First-principles data

We ran r2SCAN+rVV10 on initially bare rutile GeO2(110), after replacing 3.7 O per nm² by S (1.07 nm² cell) (remark: a rebuilt layer, which a real surface needn't reach; from a provisional projection; sensitive to the slab's thickness) and found that its bond-averaged S-Ge ICOHP for added S atoms with Ge coordination number 2 is -6.30 eV and its ICOBI_avg (S–Ge) for added S with 2 S–Ge bonds is 0.91.